Calculated properties

formula & case & method & remark & initial-state ΔBE(Zn 1s) vs. the Zn mean in the defect-free film [eV] & initial-state Zn 1s core-level binding energy shift relative to the same atom in the defect-free structure [eV] \\
\hline
Ga-Zn-O in the amorphous phase (Ga:Zn at. ratio 2:1) & Zn atom (bonded to 3 O; to 4 O without the defect; 3.72 Å from the defect) at an O vacancy holding one H (charge -1; as H on metal; the missing O was bonded to 2 Ga and 2 Zn; nearest metals Ga at 1.8 Å, Zn at 2.1 Å, Zn at 2.1 Å, Ga at 2.4 Å and Ga at 3.3 Å) & r²SCAN & not checked against measurements; a learned potential made the glass; metals trap two of the electrons; includes a lasting rearrangement of the glass; without the cell's charged background, about 0.2 eV higher per unit of positive charge; with the core hole its sign may differ & 0.21 & 0.31 \\
amorphous Ga-Zn oxide (Ga:Zn = 1:1) & Zn atom (with a share of the trapped electrons; neighbours O at 1.94 and 1.99 Å; nearest metal Zn at 2.38 Å; 1.77 Å from the defect) at an O vacancy (charge 0; the missing O was bonded to 4 Zn; nearest metals Zn at 1.8 Å, Zn at 1.8 Å, Zn at 1.9 Å, Zn at 3.0 Å and Ga at 3.3 Å) & r²SCAN & not checked against measurements; a learned potential made the glass; with the core hole its sign may differ & 1.18 & 1.06 \\